Calculated properties

formula & system & functional & remark & result \\
\hline
gas-phase ion-pair formation e⁻ + B(CH2Ph)Cl2 → B(CH2Ph)Cl⁺ (rearranged) + Cl⁻ + e⁻ & - & B2GP-PLYP-D3(BJ)//ωB97X-D3(BJ) & not checked against measurements & thermochemical reaction threshold ΔE(0 K) 7.85 eV \\
M-phase (P21/c) ZrO$_{2}$ (011) film with 8 layers of metal ions and vacuum on both sides & with 2 H2O taken up on each face per 38 Å² cell & r2SCAN on r2SCAN+rVV10 geometries & the same calculation in r2SCAN+rVV10 missed its lab check & surface energy σ (mean of both faces, relative to the crystal and free H2O at 0 K) 0.15 J/m2; total-energy change on adsorption per H$_{2}$O added to the pristine slab (negative if stabilizing) -1.705 eV \\